rVV10 run on AuTlBr4 (C2/m), 2D sheet, layer count 2 finished: ionization potential (IP) = 6.8 eV
r2SCAN+D4 run on Ca5N2Se2 (C2/m) finished: cell volume per atom = 22 Å³ per atom
PET-OMat-S (machine-learned potential) run on Y2Ge3 (Immm) finished: cell volume per atom = 22 Å³ per atom
HSE06 run on In5AlAs6 (P31m), neutral vacancy on the As sublattice (V_As) (site 3 of 3), 36-atom supercell, referenced to the pure elements (remark: doubtful: it includes the strain energy of another functional's geometry) finished: defect formation energy = 3.1 eV
r²SCAN run on Al8P6AsSb (Amm2), neutral interstitial H (H_i), 32-atom supercell, referenced to the pure elements finished: defect formation energy = 2.1 eV
r2SCAN+SOC run on Nb2Cu (P4/nmm), (100) surface, 8.1 Å film finished: calculated energy band gap = 0.0 eV
HSE12s run on HfZrBiSb (P-3m1), (11-20) surface plane, 10.3-Å-thick slab finished: N(E) within ~0.2 eV of EF = 0.525 states/eV per atom
r²SCAN run on HfSi2 (C2/c), Sn substituting for Si (next to 4 Hf and 4 Si), 1 in 20 finished: N(E) within ~0.4 eV of EF = 0.247 states/eV per atom
r²SCAN run on Ti5As2S (Pbam), Se incorporated on the S sublattice (Se_S), 1-in-4 replacement finished: N(E) within ~0.4 eV of EF = 0.694 states/eV per atom
r²SCAN run on CrRh3 (Pm-3m) finished: N(E) within ~0.4 eV of EF = 0.962 states/eV per atom, spin polarization near the Fermi level = 22.84 %, maximum local spin moment = 2.676 μB
r²SCAN run on MgIr3 (I4/mmm), neutral vacancy on the Mg sublattice (V_Mg), 32-atom supercell finished: mean radial displacement of the defect's first coordination shell (positive outward) = -0.056 angstrom, maximum host-atom displacement Δr_max = 0.062 angstrom
r²SCAN run on β-Si3N4, Be incorporated on the Si sublattice (Be_Si), 1-in-18 replacement (remark: doubtful: the moment doesn't fit the electron count, so bands are partly filled on this k-mesh) finished: calculated widest gap in the density of states around EF = 4.449 eV, calculated HOMO-LUMO gap = 0.000 eV; vs experiment: undoped Si3N4 (amorphous): band gap 5.0 eV (298 K)
r²SCAN run on TaSiP (P4/nmm), (100) surface plane, 6.8-Å-thick slab finished: N(E) within ~0.2 eV of EF = 0.416 states/eV per atom
r²SCAN run on Mg3Cd3S2Se4 (P3m1), As incorporated on the S sublattice (As_S) (next to 4 Mg), 1-in-8 replacement finished: net spin magnetisation per cell = 1 μB, maximum local spin moment = 0.417 μB
PBEsol+DMFT run on Ti4Cu3O12 (Im-3) finished: largest long-lived d-shell local moment in the paramagnetic state = 0.267 μB, largest instantaneous d-shell magnetic moment = 0.849 μB
PBEsol run on Y2FeNiGe4 (Amm2) finished: N(E) within ~0.2 eV of EF = 0.633 states/eV per atom, Hill shear modulus = 35.35 GPa, Young's modulus (Voigt–Reuss–Hill average) = 95.99 GPa, Poisson's ratio from the Hill-averaged bulk and shear moduli = 0.358, vL (polycrystal) = 4.782 km/s, polycrystalline transverse sound velocity = 2.252 km/s
r²SCAN run on YbNi2Si2 (I4/mmm), Co substituting for Ni, 1 in 10 finished: lattice parameter a = 3.904 angstrom, unit-cell parameter c = 9.588 angstrom, average bond length at the dopant site (4 nearest neighbors) = 2.266 angstrom, relative variation of the volume per atom = -0.280 %
r2SCAN+rVV10 run on Nb2CuAl3 (P63/mmc), (10-10) surface, 13.3 Å film finished: calculated energy band gap = 0.0 eV
r2SCAN+rVV10 run on Ge3Si (P21/m), (100) surface plane, 13.7 Å layer with hydrogen surface passivation (remark: doubtful: it includes the strain energy of another functional's geometry) finished: excess energy per unit surface area vs. the bulk and free H2 molecules = 0.428 J/m2
PBEsol run on CrAs2 (Pnn2), S incorporated on the As sublattice (S_As), 1-in-24 replacement (remark: doubtful) finished: net spin magnetisation per cell = 0.296 μB, maximum local spin moment = 2.169 μB
PBEsol run on Ca3Nb2O8 (C2/m) finished: cell volume per atom = 14 Å³ per atom
r2SCAN+D4 run on In3Ga3Se4Te2 (Cm) finished: harmonic average of the effective mass of holes over crystal directions = 0.273 m_e
PBEsol run on TiPtO4 (I41md) finished: elastic Debye temperature θD = 484.2 K
PBEsol run on NaLiSeO4 (I-4), (100) surface, 7.9 Å film finished: E_vac − E_CBM = 3.6 eV
HSE06 run on TiTa (P4/nmm), (001) surface, 12.9 Å film finished: work function = 3.3 eV
r²SCAN run on PbSn4S5 (I4), (100) surface plane, 18.3-Å-thick slab finished: ionization potential (IP) = 4.6 eV
rSCAN run on ZnGa2O4 spinel, Au incorporated on the Ga sublattice (Au_Ga), 25% Au-doped finished: calculated widest gap in the density of states around EF = 1.052 eV, calculated HOMO-LUMO gap = 0.000 eV
HSE06 run on Cd6Hg2PS7 (Amm2), closely spaced dopants (remark: doubtful: the moment doesn't fit the electron count, so bands are partly filled on this k-mesh) finished: calculated widest gap in the density of states around EF = 0.744 eV, calculated HOMO-LUMO gap = 0.000 eV, net spin magnetisation per cell = 1 μB, maximum local spin moment = 0.197 μB
r²SCAN run on MgCu2-type ScNi2, Zn incorporated on the Ni sublattice (Zn_Ni), 3.12% Zn-doped finished: lattice parameter a = 6.863 angstrom, average bond length at the dopant site (6 nearest neighbors) = 2.436 angstrom, relative variation of the volume per atom = 0.653 %
PBEsol run on Ti3IrCo2 (P4/mmm), neutral vacancy on the Ti sublattice (V_Ti) (8-fold site), 24-atom supercell (remark: doubtful: a label or description may not fit the structure that was computed) finished: net spin magnetisation per cell = 3.085 μB
PBEsol+DMFT run on D022 VPt3 (I4/mmm), In incorporated on the vanadium sublattice (In_V), 1-in-9 replacement finished: largest long-lived d-shell local moment in the paramagnetic state = 0.660 μB, largest instantaneous d-shell magnetic moment = 1.980 μB
OFR2 run on Ag8In3 (C2/m), (100) surface, 13.5 Å film (remark: doubtful: it includes the strain energy of another functional's geometry) finished: surface energy σ = 1.0 J/m2